First-principles data

| Compound | Symmetry | System | Functional | Result |
|---|---|---|---|---|
| cubic ScB12 | - | - | rev-vdW-DF2 | maximum phonon frequency without LO-TO splitting 1096 cm-1; E_ZPE 0.116 eV per atom; phonon entropy at 298 K per mole of formula units 123.9 J/(mol K) |
| alpha-quartz SiO2 | P3221, #154 | phosphorus-for-silicon substitution paired with a boron-for-silicon substitution (P_Si–B_Si), charge +1, spin 1/2, about C1 symmetry, nucleus: O with 1 B at 1.47 Å and 1 Si at 1.67 Å, with the most spin | HSE06 | oxygen-17 hyperfine interaction tensor eigenvalue closest to zero 36.1 MHz; principal component of A(¹⁷O) with the second-largest magnitude 36.3 MHz; principal component of A(¹⁷O) with the largest absolute value -201 MHz; A_iso^core(¹⁷O) 66.1 MHz |